First-principles data

NbSiC2 in R3m, no. 160
functional: DFT-LDA
formation energy: 0.1 eV per atom

Zn4AsPN6 in Cm, no. 8, -1% biaxial strain parallel to (010)
functional: PET-OMAD-S (machine-learned potential)
energy relative to the unstrained cell: 2.312 meV/atom
mean in-plane stress, positive in tension: -3.345 GPa

BaNbNO2 in P4mm, no. 99
functional: DD-RSH-CAM
calculated band gap: 3.4 eV
measured: BaNbNO2 (perovskite, Pm-3m): band gap = 1.7 eV

Ag2Al in I4/mmm, no. 139
functional: r2SCAN+rVV10
density of states within about 0.2 eV of the Fermi level: 0.209 states/eV per atom
mean Fermi velocity: 12.52 10⁵ m/s